First-principles data

r2SCAN+rVV10 predicts that K<sub>2</sub>YGaBr<sub>6</sub> [R3] has a Br 4p electron count per atom (filled states) of 5.5 and an occupied Br 4p band center relative to the valence band maximum of -2.10 eV.
DFT (r2SCAN) predicts that BaLa<sub>2</sub>FeN<sub>4</sub> [Cmcm] has a Ba 5p electron count per atom (filled states) of 5.9, a normalized first moment of the occupied Ba 5p projected density of states about E<sub>F</sub> of -13.34 eV, a La 5d electron count per atom (filled states) of 1.5, a normalized first moment of the occupied La 5d projected density of states about E<sub>F</sub> of -2.41 eV, a La 4f electron count per atom (filled states) of 0.2 and a normalized first moment of the occupied La 4f projected density of states about E<sub>F</sub> of -1.64 eV.
DFT (r2SCAN) gives Y<sub>4</sub>PtBi [P2<sub>1</sub>/m] an Y 4d electron count per atom (filled states) of 2.0, a normalized first moment of the occupied Y 4d projected density of states about E<sub>F</sub> of -1.76 eV, a Pt 5d electron count per atom (filled states) of 8.9, a normalized first moment of the occupied Pt 5d projected density of states about E<sub>F</sub> of -3.79 eV, a Bi 6s electron count per atom (filled states) of 1.6 and a normalized first moment of the occupied Bi 6s projected density of states about E<sub>F</sub> of -11.29 eV.
DFT (r2SCAN) predicts that Cu6As4S9 [P1] has a Cu 3d electron count per atom (filled states) of 9.7, an occupied Cu 3d band center relative to the valence band maximum of -2.40 eV, an As 4s electron count per atom (filled states) of 1.8, an occupied As 4s band center relative to the valence band maximum of -11.45 eV, an As 4p electron count per atom (filled states) of 2.8 and a S 3p electron count per atom (filled states) of 4.6.
DFT (r2SCAN) gives GeV4Se4S4 [F-43m] a Ge 4s electron count per atom (filled states) of 1.5, a normalized first moment of the occupied Ge 4s projected density of states about E<sub>F</sub> of -9.41 eV, a Ge 4p electron count per atom (filled states) of 2.0, a V 3d electron count per atom (filled states) of 3.7, a normalized first moment of the occupied V 3d projected density of states about E<sub>F</sub> of -2.29 eV and a Se 4p electron count per atom (filled states) of 4.5.
r2SCAN+rVV10 gives Cs3KNa2Bi2 [P3m1] a Cs 5p electron count per atom (filled states) of 6.0, an occupied Cs 5p band center relative to the valence band maximum of -9.62 eV, a K 3p electron count per atom (filled states) of 6.0, an occupied K 3p band center relative to the valence band maximum of -15.13 eV, a Bi 6s electron count per atom (filled states) of 1.8 and an occupied Bi 6s band center relative to the valence band maximum of -8.99 eV.
r2SCAN+rVV10 predicts that C<sub>10</sub>H<sub>17</sub>Cl<sub>3</sub>CuN<sub>4</sub>O [P-1] has a C 2p electron count per atom (filled states) of 2.8, an occupied C 2p band center relative to the valence band maximum of -5.02 eV, an O 2p electron count per atom (filled states) of 5.0, an occupied O 2p band center relative to the valence band maximum of -4.50 eV, a Cl 3p electron count per atom (filled states) of 5.6 and an occupied Cl 3p band center relative to the valence band maximum of -1.86 eV.
DFT (r2SCAN) predicts that V<sub>2</sub>Ru<sub>5</sub>Rh [I4/mmm] has a V 3d electron count per atom (filled states) of 3.8, a normalized first moment of the occupied V 3d projected density of states about E<sub>F</sub> of -2.10 eV, a Ru 4d electron count per atom (filled states) of 7.2, a normalized first moment of the occupied Ru 4d projected density of states about E<sub>F</sub> of -2.88 eV, a Rh 4d electron count per atom (filled states) of 8.2 and a normalized first moment of the occupied Rh 4d projected density of states about E<sub>F</sub> of -3.26 eV.